Crystal, Space group, System, Method, Remark, Result
diamond cubic Si, Fd-3m, "Au on Si's site next to Te on Si's site, charge 0, spin 1/2, about Cs symmetry, nucleus: Te with 3 Si at 2.56 to 2.57 Å and 1 Au at 2.75 Å, part of the defect, 2.75 Å from the atom with the most spin", hybrid DFT (HSE06), -, spin density integrated over the atom's Voronoi cell 0.008 electrons; l = 0 projected spin population in the atom's PAW sphere -0.001 electrons; p contribution to the site's PAW-sphere spin magnetisation -0.004 electrons; N_d↑ − N_d↓ in the atom's PAW sphere 0.004 electrons
wurtzite AlN, P63mc, "silicon–vacancy defect pair (Si_{Al}–v_{N}), charge -3, spin 1/2, about Cs symmetry, nucleus: Al with 4 N at 1.83 to 2.03 Å, 2.77 Å from the atom with the most spin", hybrid DFT (HSE06), -, spin density integrated over the atom's Voronoi cell -0.002 electrons; l = 0 projected spin population in the atom's PAW sphere -0.001 electrons; p contribution to the site's PAW-sphere spin magnetisation -0.002 electrons
monoclinic HfO2, -, "tantalum–hydrogen defect pair (Ta_{Hf}–H_{i}), charge +1, spin 1/2, about C1 symmetry, nucleus: Hf with 7 O at 2.04 to 2.24 Å, 3.53 Å from the atom with the most spin", DD-PBE0 on HSE06 geometries, this charge is never the stable one, spin density integrated over the atom's Voronoi cell 0.005 electrons
anatase (TiO2), -, "substitutional nickel on the titanium site, charge -2, spin 1, about D2d symmetry, nucleus: Ti with 6 O at 1.83 to 2.00 Å, 3.74 Å from the atom with the most spin, mean of 4 alike", DD-PBE0 on HSE06 geometries, -, spin density integrated over the atom's Voronoi cell 0.016 electrons